DFT results

Q: What does r2SCAN meta-GGA give for hexagonal SiC (4H, P6₃mc) containing 7.6×10²⁰ N atoms/cm³ in place of 1.56% of the Si atoms (periodically repeated neutral dopants, k site coordinated by 4 C, r2SCAN lattice constants of the pristine host, site symmetry m, no SOC) (remark: not checked against measurements; another form is close in energy, and other methods may prefer it; one dopant per cell can't show mixed charge states)?
A: The free-carrier-to-dopant ratio n_free/N_dop (carriers in host bands) is 0.00.

Q: What does LAK on r2SCAN geometries give for Ge-substituted 3C-SiC (F-43m, 0.926% of the C sublattice, dopant concentration 4.5×10²⁰ cm⁻³) (regularly spaced neutral dopants, constrained to the pristine r2SCAN cell, no SO coupling) (remark: not checked against measurements)?
A: The free-carrier-to-dopant ratio n_free/N_dop (carriers in host bands) is 0.00.